Computed values

We ran r2SCAN on the Ga3Al3As4Sb2(010) surface [#8] (12.5 Å film) and found that its surface formation energy is 0.78 J m⁻².
We ran LAK on the (010) surface plane of indium gallium aluminum phosphide (InGaAlP3) [#8] (6.0 Å film) (remark: doubtful: it includes the strain energy of another functional's geometry) and found that its surface formation energy is 0.94 J m⁻².
When the (111) surface plane of iron germanide (Fe3Ge) [#221] (10.5 Å film) is calculated with r2SCAN (remark: doubtful: it includes the strain energy of another functional's geometry), the surface formation energy is 1.76 J m⁻².
When the TaAsP(100) surface [#12] (4.0 Å film) is calculated with PBEsol, the surface formation energy is 1.34 J m⁻².
We ran PBEsol on the (111) surface plane of Co-Au compound Co3Au [#221] (4.2 Å film) and found that its surface formation energy is 1.77 J m⁻².
When the (110) surface of Heusler MnCo2Si [Fm-3m] (7.9 Å film) is calculated with r²SCAN+rVV10 (remark: doubtful: it includes the strain energy of another functional's geometry), the surface formation energy is 2.83 J m⁻².
We ran PBE on the (100) surface plane of Ag-Cu-Sn compound Ag2CuSn [#31] (9.5 Å film) and found that its surface formation energy is 0.59 J m⁻².
We ran SevenNet-l3i5 (machine-learned potential) on the (11-20) surface plane of yttrium silver fluoride (YAgF4) [#166] (6.0 Å film) and found that its surface formation energy is 0.37 J m⁻².